Computed values

## a single Hf adatom at a close-packed step of V(110)
transition-state theory on PBEsol results
remark: the same calculation in r2SCAN+rVV10 missed its lab check on barriers; only a scale, as the barrier is under 3 kT
rate per path of hopping on the terrace (250 °C): 1.4e+11 s⁻¹
rate per path of hopping on the terrace (400 °C): 2.3e+11 s⁻¹

## single bismuth adatom at the B-type step edge, with its triangular microfacet, on ruthenium (0001)
transition-state theory on RPBE with PBEsol's prefactor results
remark: the same calculation in r2SCAN+rVV10 missed its lab check on barriers
rate per path of hopping on the terrace (25 °C): 2.4e+09 s⁻¹
rate per path of hopping on the terrace (100 °C): 8.3e+09 s⁻¹
rate per path of hopping on the terrace (250 °C): 3.4e+10 s⁻¹

## single cobalt adatom at the B-type step edge, with its triangular microfacet, on palladium (111)
transition-state theory on r2SCAN+rVV10 with PBEsol's prefactor results
remark: this method missed its lab check on barriers; the adatom is metastable, as it's lower once it enters or rearranges the surface; the slab's magnetism may be an artefact
rate per path of hopping on the terrace (25 °C): 1.5e+10 s⁻¹
rate per path of hopping on the terrace (100 °C): 4.4e+10 s⁻¹
rate per path of hopping on the terrace (250 °C): 1.5e+11 s⁻¹

## single gold adatom at the B-type step edge, with its triangular microfacet, on silver (111)
transition-state theory on PBEsol with r2SCAN+rVV10's prefactor results
remark: the same calculation in r2SCAN+rVV10 missed its lab check on barriers
rate per path of hopping on the terrace (25 °C): 4.3e+10 s⁻¹

## a single In adatom at a B step (with a triangular microfacet) of Au(111)
transition-state theory on RPBE with r2SCAN+rVV10's prefactor results
remark: the same calculation in r2SCAN+rVV10 missed its lab check on barriers; only a scale, as the barrier is under 3 kT
rate per path of hopping on the terrace (25 °C): 1.6e+11 s⁻¹
rate per path of hopping on the terrace (100 °C): 2.4e+11 s⁻¹
rate per path of hopping on the terrace (250 °C): 3.7e+11 s⁻¹
rate per path of hopping on the terrace (400 °C): 4.8e+11 s⁻¹

## a single Co adatom at a close-packed step of Ir(100)
transition-state theory on RPBE with r2SCAN+rVV10's prefactor results
remark: the same calculation in r2SCAN+rVV10 missed its lab check on barriers
rate per path of hopping on the terrace (25 °C): 0.020 s⁻¹
rate per path of hopping on the terrace (100 °C): 16 s⁻¹
rate per path of hopping on the terrace (250 °C): 32000 s⁻¹
rate per path of hopping on the terrace (400 °C): 2.2e+06 s⁻¹

## a single Al adatom at a B step (with a triangular microfacet), with Mg in every second site of its edge, of Al(111)
transition-state theory on r2SCAN+rVV10 results
remark: this method missed its lab check on barriers; the added element's arrangement is assumed
rate per path of hopping on the terrace (25 °C): 9.9e+10 s⁻¹